Simulation summary

Q: What does r²SCAN give for a (100) slab of TmCu₄Al₈ (#139)?
A: The F adsorption energy (r2SCAN) is -2.113 eV.